formula; system; functional; remark; result
gaseous ZnCl2(PMe3); name: dichloro(trimethylphosphine)zinc; r²SCAN-D4//ωB97X-D3(BJ); not checked against measurements; "vertical IP 8.84 eV; adiabatic ionisation energy (cation relaxes to weakly associated fragments) 8.39 eV; electron affinity (adiabatic) 0.47 eV; vertical photodetachment energy of the anion 1.69 eV"
gaseous Si(CF3)F2; name: difluoro(trifluoromethyl)silicon; PBE0-D3(BJ)//ωB97X-D3(BJ); not checked against measurements; "vertical IP 10.18 eV; AIE 8.93 eV; vertical electron affinity EA_v 1.76 eV; vertical photodetachment energy of the anion 3.26 eV"
gaseous TiCp(NH2)2; name: diamido(cyclopentadienyl)titanium; B2GP-PLYP-D3(BJ)//ωB97X-D3(BJ); not checked against measurements; "vertical IP 6.07 eV; AIE 6.04 eV; electron affinity (adiabatic) -0.11 eV; vertical photodetachment energy of the anion 0.20 eV"
gaseous IrCl2Br2; name: dibromodichloroiridium; ωB97M-V//ωB97X-D3(BJ); "not checked against measurements; a ground state's spin is unsure; spin-contaminated"; "vertical IP 9.48 eV; vertical electron affinity EA_v 3.67 eV"
gaseous Ga(OSiH3); name: (siloxo)gallium; PBE0-D3(BJ)//ωB97X-D3(BJ); not checked against measurements; "vertical IP 9.95 eV; AIE 9.52 eV"
gaseous TeH(iPr); name: hydrido(isopropyl)tellurium; r²SCAN-D4//ωB97X-D3(BJ); not checked against measurements; "vertical IP 8.05 eV; AIE 7.99 eV; adiabatic EA with the anion optimized to a complex of weakly interacting fragments 0.34 eV; vertical photodetachment energy of the anion (loosely associated fragments) 2.04 eV"
gaseous AlH2(OH2); name: aquadihydridoaluminium; CCSD(T)//ωB97X-D3(BJ); not checked against measurements; "vertical IP 6.71 eV; AIE 5.58 eV; adiabatic EA with the anion optimized to a complex of weakly interacting fragments 0.96 eV; vertical photodetachment energy of the anion (loosely associated fragments) 1.91 eV"
gaseous ZnEt2(py); name: diethyl(pyridine)zinc; ωB97M-V//ωB97X-D3(BJ); not checked against measurements; "vertical IP 7.82 eV; AIE 6.91 eV; electron affinity (adiabatic) 0.44 eV; vertical photodetachment energy of the anion 0.74 eV"